First-principles data

- MnWFeB2 (space group Cmmm): SevenNet-l3i5 (machine-learned potential) B_0 282 GPa
- TaNbIn (space group I4mm), (100) surface, 3.5 Å film: r²SCAN+rVV10+SOC density of states N(E) averaged over approximately E_F ± 0.2 eV 1.392 states/eV per atom
- Fe3Ni4 (space group Immm): DFT-PBEsol density of states N(E) averaged over approximately E_F ± 0.2 eV 0.820 states/eV per atom, spin polarisation of the electronic states near the Fermi level -49.47 %, polycrystalline shear modulus in the Voigt-Reuss-Hill approximation 101.6 GPa, polycrystalline Young's modulus (Hill) 262.9 GPa, maximum local spin moment 2.611 Bohr magnetons, polycrystalline Poisson's ratio ν (Hill average) 0.294
- Ta5Se4 (space group I4/m): PET-MAD-S 1.6 (machine-learned potential) polycrystalline shear modulus in the Voigt-Reuss-Hill approximation 75.00 GPa, polycrystalline Young's modulus (Hill) 189.0 GPa, elastic stiffness coefficient c11 209.9 GPa, elastic stiffness coefficient c12 89.67 GPa, elastic stiffness coefficient c13 90.05 GPa, elastic stiffness coefficient c33 223.9 GPa